Calculated properties

* Al2NP in P3m1, no. 156, +1.2% biaxial strain in the (0001) plane: DFT-PBEsol minimum optical phonon frequency ω_min at the Γ point (imaginary modes negative) 146.0 cm^-1